Calculations on Na2FeCuAs2 (space group Ibam, no. 72) with r²SCAN yield a density of 4.65 g/cc, a ΔE vs. competing phases of -36 meV atom⁻¹, a cohesive energy Ec of 3.16 eV per atom and a Fermi-level density of states of 0.03 per eV per atom.